DFT results

At the r2SCAN level, L12 Ni3Pt (space group Pm-3m) (remark: doubtful) shows an average band velocity magnitude at E_F of 2.667 10⁵ m/s.

At the LDA (VWN) level, LiO (space group P63/mmc) (started as wurtzite) (remark: doubtful) shows an average band velocity magnitude at E_F of 1.844 10⁵ m/s.

According to PBEsol, CaIn2Sb (space group P4/mmm) (on the lattice of CaIn2Bi) (remark: doubtful) has an average band velocity magnitude at E_F of 7.130 10⁵ m/s.

According to r2SCAN, W3Al (space group No. 123) (remark: doubtful) has an average band velocity magnitude at E_F of 4.100 10⁵ m/s.

According to LDA+SOC, LaGa2Sb (space group No. 123) (remark: doubtful) has an average band velocity magnitude at E_F of 5.842 10⁵ m/s.

According to PBEsol, AgSbTe2 (space group Cmmm) (on the lattice of AuSbTe2) (remark: doubtful) has an average band velocity magnitude at E_F of 8.134 10⁵ m/s.

According to PBEsol, HfWB2 (space group No. 38) (remark: doubtful) has an average band velocity magnitude at E_F of 4.847 10⁵ m/s.

At the PBEsol level, B2 TiCu (space group No. 221) shows an average band velocity magnitude at E_F of 2.804 10⁵ m/s, a spin polarization near E_F of 1.10 % and a maximum spin magnetic moment on a single atom of 0.557 Bohr magnetons.

According to PBEsol, FeRh2Ge (space group No. 225) has an average band velocity magnitude at E_F of 1.870 10⁵ m/s, a spin polarization near E_F of -71.27 % and a maximum spin magnetic moment on a single atom of 2.902 Bohr magnetons.

At the SOGGA level, BaPdAs (space group P-6m2) shows an average band velocity magnitude at E_F of 4.361 10⁵ m/s.

According to revTPSS, MgSc2Fe (space group P4/mmm) (remark: doubtful) has an average band velocity magnitude at E_F of 3.343 10⁵ m/s.

According to PBEsol, LuBi (space group No. 221) (remark: doubtful) has an average band velocity magnitude at E_F of 4.564 10⁵ m/s.

According to MS1, Zn2AuAl (space group No. 123) (in the Ag2AuAl lattice) (remark: doubtful) has an average band velocity magnitude at E_F of 10.58 10⁵ m/s.

According to PBEsol+SOC, NbZrN2 (space group P-6m2) (remark: doubtful) has an average band velocity magnitude at E_F of 4.229 10⁵ m/s.

According to r2SCAN+SOC, CaGa2Sb (space group P4/mmm) (remark: doubtful) has an average band velocity magnitude at E_F of 7.267 10⁵ m/s.

According to r2SCAN, PtCu3 (space group Pm-3m) (-2% biaxial strain in the (110) plane) (remark: doubtful) has an average band velocity magnitude at E_F of 5.831 10⁵ m/s.